Within r2SCAN+rVV10, W(NtBu)2(NMe2)2 adsorbed on α-quartz SiO2(0001) with 9.7 geminal silanols per nm² (coverage 0.70 per nm², intact) (remark: this method missed its lab check; at best metastable, as a reacted form is lower in r2SCAN+rVV10) is found to have a ΔE_ads (negative means binding) of -0.88 eV.

Within HSE06 on r2SCAN geometries, an O atom (bonded to 4 In; 3.31 Å from the defect) at interstitial H (charge -1; as a hydroxyl; nearest metals In at 2.3 Å, In at 2.7 Å, Zn at 2.8 Å, In at 2.8 Å and Zn at 3.0 Å) in indium zinc oxide (amorphous, 1 In per 1 Zn) (remark: such values missed their lab check; a learned potential made the glass; it may ionize in a larger cell; metals trap two of the electrons, and in HSE06 such forms are almost never as stable as charge +1; includes a lasting rearrangement of the glass) is found to have a ¹⁷O QCC (C_Q) of -1.64 MHz.